Computed values

Formula & Space group & System & Method & Remark & Result \\
\hline
rhombohedral ScZnInO4 & #160 & sheared by +4.5% between the [0001] and [1-100] axes & DFT (LDA) & - & average electron effective mass 0.26 m_e \\
CaZrCSe & P3m1 & - & DFT-PBE & doubtful & mh* (harmonic average over directions) 2.077 m_e \\
MgCdHF3 & Cmcm & +1% biaxial strain in the (001) plane & GLLB-SC & - & average electron effective mass 1.23 m_e \\
tetragonal In6GaP5As2 & #107 & +2.4% (001) biaxial strain, out-of-plane dimension fixed & DFT-PBEsol & doubtful: the average over energy may be far from the value at the Fermi level itself, and can even change the other way & density of states within about 0.4 eV of the Fermi energy 0.468 states/eV per atom \\
rhombohedral Zn2SnGeO6 & #146 & +1.5% [0001] uniaxial strain & HSE06@PBE & - & calculated Eg^dir 3.143 eV \\
cubic double perovskite MgSr2TeO6 & #225 & - & GW (G0W0@PBE) & - & calculated VBM–CBM gap 5.02 eV \\
tetragonal Mn3Ru3In2C2 & #115 & - & DFT-PBEsol & - & lattice constant a 3.975 Å; cell length c 7.956 Å; volumetric mass density 9.535 g cm⁻³; mean nearest-neighbour distance 2.134 Å \\
orthorhombic aluminium tantalate (AlTaO4) & #36 & +2.25% biaxial strain parallel to (001) & DFT-PBEsol & doubtful & mh* (harmonic average over directions) 1.118 m_e \\